{"formula": "Al3GaN4 (2H polytype, 10 µm layer, dopant conc. 8E+15 cm⁻³)", "xc": "Band-to-band tunnelling model with HSE06 gap and PBE momentum matrix elements", "log10 tunneling leakage at breakdown [A/cm²]": -13.1}
{"formula": "Ga4AsP3 (1.4 µm, 1e15 cm⁻³ doping)", "xc": "VASP (PBE)", "remark": "an upper limit", "log10 tunneling leakage at breakdown [A/cm²]": -20}
{"formula": "layer of sphalerite-structure BP 12 micrometres thick containing 2 × 10¹⁵ dopants per cubic centimetre", "xc": "Quantum ESPRESSO (PBE)", "remark": "an upper limit", "log10 tunneling leakage at breakdown [A/cm²]": -20}
{"formula": "layer of GaP 1.4 micrometers thick with 1.5 × 10¹⁶ dopants per cubic centimeter", "xc": "VASP (mBJ)", "remark": "an upper limit", "log10 tunneling leakage at breakdown [A/cm²]": -20}
{"formula": "GaAs (0.95 µm, 1e15 cm⁻³ doping)", "xc": "VASP (mBJ)", "remark": "an upper limit", "log10 tunneling leakage at breakdown [A/cm²]": -20}
{"formula": "4H-C with a thickness of 10 µm and a doping concentration of 1 × 10^16 cm^-3", "xc": "VASP (mBJ)", "remark": "an upper limit", "log10 tunneling leakage at breakdown [A/cm²]": -20}
{"formula": "GaN (2H polytype, 25 µm layer, dopant conc. 2E+15 cm⁻³)", "xc": "Band-to-band tunnelling model with HSE06 gap and PBE momentum matrix elements", "remark": "an upper limit", "log10 tunneling leakage at breakdown [A/cm²]": -20}
{"formula": "layer of sphalerite-structure BN 9 micrometres thick containing 2 × 10¹⁵ dopants per cubic centimetre", "xc": "Band-to-band tunnelling model with HSE06 gap and PBE momentum matrix elements", "remark": "an upper limit", "log10 tunneling leakage at breakdown [A/cm²]": -20}
{"formula": "AlGaN2 (2H polytype, 10 µm layer, dopant conc. 2E+15 cm⁻³)", "xc": "Band-to-band tunnelling model with HSE06 gap and PBE momentum matrix elements", "log10 tunneling leakage at breakdown [A/cm²]": -19.9}
{"formula": "AlSb (1.5 µm, 1e15 cm⁻³ doping)", "xc": "band-to-band tunnelling in the simulated diode, from HSE06-matched PBE bands", "remark": "an upper limit", "log10 tunneling leakage at breakdown [A/cm²]": -20}
{"formula": "6 µm of 2H-SiC, doped to 1e16 cm⁻³", "xc": "Quantum ESPRESSO (PBE)", "remark": "an upper limit", "log10 tunneling leakage at breakdown [A/cm²]": -20}
{"formula": "AlAs (0.8 µm, 5e15 cm⁻³ doping)", "xc": "band-to-band tunnelling in the simulated diode, from HSE06-matched PBE bands", "remark": "an upper limit", "log10 tunneling leakage at breakdown [A/cm²]": -20}
{"formula": "InP (1.1 µm, 1e15 cm⁻³ doping)", "xc": "band-to-band tunnelling in the simulated diode, from HSE06-matched PBE bands", "log10 tunneling leakage at breakdown [A/cm²]": -14.4}